DFT results

Calculations on a Pd-for-Al substitution (PdAl) in AlN (charge 0, spin 3/2, about C3v symmetry, nucleus: Al with 4 N at 1.86 to 1.90 Å, 3.14 Å from the atom with the most spin, mean of 6 alike) with HSE06 (remark: the isotropic part lacks core polarization) yield a smallest-magnitude principal value of the ²⁷Al hyperfine tensor of -0.34 MHz, a ²⁷Al principal hyperfine constant A_ii (middle in magnitude) of -1.34 MHz and a largest-magnitude principal value of the ²⁷Al hyperfine tensor of -1.88 MHz. Calculations on a Co-for-Al substitution (CoAl) in alpha-Al2O3 (R-3c) (charge -2, spin 1, about C3 symmetry, nucleus: Al with 6 O at 1.80 to 2.08 Å, 2.72 Å from the atom with the most spin, mean of 3 alike) with HSE06 (remark: the isotropic part lacks core polarization) yield a smallest-magnitude principal value of the ²⁷Al hyperfine tensor of 0.89 MHz, a ²⁷Al principal hyperfine constant A_ii (middle in magnitude) of -1.85 MHz and a largest-magnitude principal value of the ²⁷Al hyperfine tensor of -1.90 MHz.